Calculated properties

LAK on r²SCAN geometries predicts that an In atom (bonded to 6 O; 3.92 Å from the defect) at an O vacancy holding one H (charge -1; as H on metal; the missing O was bonded to 3 In and 1 Zn; nearest metals In at 2.0 Å, In at 2.1 Å, Zn at 2.3 Å, In at 2.5 Å and Zn at 3.3 Å) in amorphous 2:1:1 indium-gallium-zinc oxide (remark: such values missed their lab check, which had only other elements; a learned potential made the glass; it may ionize in a larger cell; metals trap two of the electrons, and in HSE06 such forms are almost never as stable as charge +1; includes a lasting rearrangement of the glass) has a ¹¹⁵In nuclear quadrupole coupling constant (C_Q) of -258 MHz.

DFT (r2SCAN) predicts that an In atom (bonded to 4 O at 1.98 to 2.12 Å) in low-density amorphous InGaZnO₄ (4.75 g/cm³) (defect-free, quenched sample 4) (remark: such values missed their lab check, which had only other elements; a learned potential made the glass) has a ¹¹⁵In nuclear quadrupole coupling constant (C_Q) of -326 MHz and a quadrupolar asymmetry parameter η_Q of 0.67.

HSE06 on r²SCAN geometries gives an In atom (bonded to 6 O at 2.01 to 2.48 Å) in amorphous form of In₂O₃ (defect-free, quenched sample 1) (remark: such values missed their lab check, which had only other elements; a learned potential made the glass) a ¹¹⁵In nuclear quadrupole coupling constant (C_Q) of -273 MHz.

HSE06 on r²SCAN geometries predicts that an In atom (bonded to 6 O at 2.13 to 2.34 Å) in amorphous In-Ga-O with In:Ga = 3:1 (defect-free, quenched sample 3) (remark: such values missed their lab check, which had only other elements; a learned potential made the glass) has a ¹¹⁵In nuclear quadrupole coupling constant (C_Q) of 230 MHz.

DFT (r2SCAN) gives an In atom (with a share of the trapped electrons; neighbours O at 2.10, 2.25, 2.27 and 2.29 Å; nearest metal Ga at 2.88 Å; 1.88 Å from the defect) at an O vacancy (charge 0; the missing O was bonded to 2 In and 2 Ga; nearest metals In at 1.9 Å, Ga at 2.2 Å, In at 2.3 Å, Ga at 2.4 Å and In at 2.9 Å) in amorphous In-Ga-Zn oxide (In:Ga:Zn = 3:2:1) (remark: such values missed their lab check, which had only other elements; a learned potential made the glass) a ¹¹⁵In nuclear quadrupole coupling constant (C_Q) of -310 MHz and a quadrupolar asymmetry parameter η_Q of 0.78.

DFT (r2SCAN) predicts that an In atom (bonded to 5 O; to 4 O without the defect; 3.15 Å from the defect) at interstitial H (charge -1; as H on metal; nearest metals In at 1.8 Å, In at 2.2 Å, Zn at 2.4 Å, In at 2.5 Å and In at 3.1 Å) in amorphous In-Ga-Zn oxide (In:Ga:Zn = 4:2:3) (remark: such values missed their lab check, which had only other elements; a learned potential made the glass; usually not the lowest form at this charge) has a ¹¹⁵In nuclear quadrupole coupling constant (C_Q) of -242 MHz and a quadrupolar asymmetry parameter η_Q of 0.66.

DFT (r2SCAN) gives an In atom (bonded to 6 O at 2.05 to 2.26 Å) in amorphous In-Zn-O with In:Zn = 1:1 (defect-free, quenched sample 4) (remark: such values missed their lab check, which had only other elements; a learned potential made the glass) a ¹¹⁵In nuclear quadrupole coupling constant (C_Q) of -193 MHz and a quadrupolar asymmetry parameter η_Q of 0.65.

DFT (r2SCAN) gives an In atom (bonded to 5 O; 2.97 Å from the defect) at interstitial H (charge -1; as H on metal; nearest metals Zn at 1.7 Å, Zn at 1.7 Å, In at 3.0 Å, In at 3.2 Å and Ga at 3.3 Å) in amorphous 3:1:2 indium-gallium-zinc oxide (remark: such values missed their lab check, which had only other elements; a learned potential made the glass; the structure isn't a minimum in HSE06; usually not the lowest form at this charge; includes a lasting rearrangement of the glass) a ¹¹⁵In nuclear quadrupole coupling constant (C_Q) of 114 MHz and a quadrupolar asymmetry parameter η_Q of 0.79.

DFT (r2SCAN) predicts that an In atom (bonded to 6 O at 2.12 to 2.44 Å) in amorphous In-Ga-Zn oxide (In:Ga:Zn = 5:1:3) (defect-free, quenched sample 3) (remark: such values missed their lab check, which had only other elements; a learned potential made the glass) has a ¹¹⁵In nuclear quadrupole coupling constant (C_Q) of 198 MHz and a quadrupolar asymmetry parameter η_Q of 0.83.